DFT results

Calculations on YTe$_2$ in P4/nmm with PET-OMAD-S (machine-learned potential) yield a formation energy of -1.23 eV/atom.